| Crystal | Symmetry | Case | Method | Remark | Result |
|---|---|---|---|---|---|
| Au7Cu2 intermetallic | P-62m | Zn dopant on an Au site (ZnAu) (12-fold site), 1-in-21 replacement | r2SCAN+rVV10 | doubtful: it includes the strain energy of another functional's geometry | energy of substitution -0.59 eV |
| ScBiO4 (scandium bismuth oxide) | P2/c | (001)-oriented surface, 5.3 Å thick | r2SCAN | - | conduction band minimum below the vacuum level 6.12 eV |
| Sr2PdAg intermetallic | P4/mmm | (110)-oriented surface, 10.6 Å thick | PBEsol | - | surface energy 0.57 J/m² |
| L12 Ni3Sn | Pm-3m | Hf dopant on a Sn site (HfSn), 1-in-8 replacement | r2SCAN | - | N(E) within ~0.4 eV of E_F 0.745 states/eV per atom |
| Ba3In2Ge2 | Immm | (100) surface, 11.2 Å film | PET-OMat-S (machine-learned potential) | - | surface energy 0.53 J/m² |
| Y6GaAs2 | P-62m | - | optB88-vdW | - | N(E) within ~0.2 eV of E_F 1.555 states/eV per atom |
| TaNb2Si6 (tantalum niobium silicide) | C222 | (001)-oriented surface, 19.7 Å thick | r2SCAN | - | surface energy 2.38 J/m² |
| V3Cr5 intermetallic | Im-3m | neutral vacant vanadium site (Va_V), 32-atom supercell, Cr-rich conditions | MACE-MPA-0 (machine-learned potential) | - | ΔE_f 3.55 eV |